[r2SCAN+rVV10] amorphous HfO2 surface at a coverage of 6.7 OH per nm², Si atom (bonded to 2 H, and to 2 O and 2 Hf of the surface) of intact adsorbed SiH2, coverage 0.84 per nm² (remark: one small patch, and a learned potential made the glass; at best metastable, as a reacted form is lower; a bond of the surface opens): height h above the top non-H atom of the adsorbate-free slab = -1.0 angstrom
[r2SCAN+rVV10] β-Si3N4(0001) (6.0 NH2/nm², 6.0 NH/nm²), N atom (in a molecule with no bond to the surface; bonded to 2 C and Ta; N-C 1.45 Å, N-Ta 2.04 Å; one of 4 alike) of intact adsorbed Ta(NMe2)5, coverage 0.67 per nm²: height h above the top non-H atom of the adsorbate-free slab = 3.5 angstrom
[r2SCAN+rVV10] wurtzite (B4) ZnO with a bare (10-10) surface, F atom (in F5Mo; bonded to Mo; F-Mo 1.85 Å; one of 2 alike) of reacted MoF6 (split into F5MoO (with O from the slab, on Zn) and F (on Zn)), coverage 0.75 per nm² (remark: other products may be lower): height h above the top non-H atom of the adsorbate-free slab = 3.0 angstrom
[r2SCAN+rVV10] (10-10)-oriented AlN whose outermost Al atoms each carry one NH2 and whose outermost N atoms each carry one H, Cl atom (in Cl3Si; bonded to Si; Cl-Si 2.09 Å; one of 2 alike) of the adsorbed product of the step N-H* + SiCl4 → N-SiCl3* + HCl, coverage 1.08 per nm² (remark: the product may have lower forms): height h above the top non-H atom of the adsorbate-free slab = 2.7 angstrom
[r2SCAN+rVV10] bare GaN(10-10), F atom (bonded to W; F-W 1.84 Å; one of 2 alike) of intact adsorbed WF6, coverage 1.01 per nm² (remark: partly dissociated, with a bond stretched by over 18%): height h above the top non-H atom of the adsorbate-free slab = 2.4 angstrom
[r2SCAN+rVV10] bare Pt(111) slab, F atom (bonded to Pt of the surface; F-surface Pt 2.03 Å) of reacted ClF3 (split into ClF (on Pt) and 2 × F (on Pt)), coverage 0.94 per nm² (remark: other products may be lower): height h above the top non-H atom of the adsorbate-free slab = 2.0 angstrom
[r2SCAN+rVV10] bare Ru(0001) slab, C atom (bonded to N and 3 C; C-N 1.47 Å, C-C 1.53 Å) of intact adsorbed Mo(NtBu)2(NMe2)2, coverage 0.63 per nm² (remark: partly dissociated, with a bond stretched by over 18%): height h above the top non-H atom of the adsorbate-free slab = 3.1 angstrom